Calculated properties

Cu2ZnZrS2Te2 in Fmm2, at 4 GPa by HSE06 -> volume 21.8 Å³/atom
rock-salt TiN in Fm-3m, -1% biaxial strain in the (111) plane by PBEsol -> density of states within about 0.2 eV of the Fermi level 0.397 states/eV per atom, mean Fermi velocity 7.337 10⁵ m/s, energy relative to the unstrained cell 3.455 meV/atom, mean in-plane stress, positive in tension -6.016 GPa
TiAuGa in No. 216, (001) plane strained biaxially by -1.2% by PBEsol+SOC -> calculated smallest direct gap 0.557 eV
CsRbS in No. 131 by GAM -> formation energy -0.85 eV/atom
Li2PbGeTe3Se in Cm by PBEsol -> transverse speed of sound in a polycrystal 1.385 km/s, elastic Debye temperature 151.8 K
Sr2SnPbSi in No. 6 by HSE06 -> formation energy -0.41 eV/atom
Mg3ZnSi2O8 in P-3m1 by PBEsol -> static dielectric constant 10.1
Rb6Cl2I3Br in C2 by DD-RSH-CAM -> calculated band gap 6.86 eV
CaMg3La2 in P4/mmm, on the lattice of SrMg3La2 by PBEsol+SOC -> density of states within about 0.2 eV of the Fermi level 1.005 states/eV per atom
Rb3NbSeTe3 in No. 160 by PBEsol (remark: doubtful) -> mean electronic relative permittivity 5.194, long-wavelength refractive index (mean over directions) 2.279
LiHg2BSe4 in I-4, +3% biaxial strain in the (001) plane, other dimensions held by PBE0 -> calculated smallest direct gap 2.018 eV, energy relative to the unstrained cell 14.21 meV/atom, mean in-plane stress, positive in tension 3.093 GPa
YLu3O8 in No. 8 by PBEsol -> volume 12.1 Å³/atom
ZrRuRhGa in No. 216, [110], [001] shear strain component = +1.12% by SevenNet-l3i5 (machine-learned potential) -> energy relative to the unstrained cell 0.314 meV/atom, shear stress 0.565 GPa
rhombohedral lanthanum aluminate in No. 167, (0001) plane strained biaxially by -1.5% by SG4 (remark: without LO-TO splitting) -> highest zone-center phonon frequency 788 cm-1
In4AuAs5 in No. 44 by rev-vdW-DF2 -> volume 28.7 Å³/atom
Ba3P6N8O6 in P-3 by r2SCAN -> formation energy -1.80 eV/atom